{"compound": "zirconium(IV) carbide (ZrC)", "space_group": "Fm3̄m", "system": "Co diffusion via vacancies, substituting for C, as a complex with a vacant C site", "method": "HSE06 on r²SCAN geometries", "remark": "a hybrid on so coarse a k-mesh is unreliable in a metal", "local magnetic moment on Co in the transition state [μB]": 1.48}
{"compound": "niobium disilicide (NbSi₂)", "space_group": "P6₂22", "system": "Co diffusion via vacancies, substituting for Si, as a complex with a vacant Si site", "method": "optB86b-vdW on r²SCAN geometries", "Co magnetic moment in the lowest-energy configuration [μB]": 0.57}
{"compound": "Ru", "space_group": "P63/mmc", "system": "solute Co on the (0001) surface, unreconstructed, with the B step (close-packed, with a triangular microfacet), on the vicinal (01-19) surface with terraces 10.5 Å wide on average, between A and B steps in turn, one Co per 8.1 Å of step, with Co in place of a top-layer Ru atom in the terrace's middle", "method": "RPBE on rescaled PBEsol geometries", "magnetic moment on the Co atom [μB]": 1.5}